Computed values

SiH₂(NH₂)-NHSiH₃(aq), initial state, bond at the dash not yet attacked by ωB97M-V/SMD//B3LYP-D4 => bond order (Wiberg) of the Si–N linkage to the departing fragment 0.80, IAO net charge q(Si) of the central atom 1.26 e, IAO charge on the leaving N -1.20 e, highest occupied molecular orbital (HOMO) energy -9.531 eV, lowest unoccupied MO energy (orbital may be spatially diffuse) 1.018 eV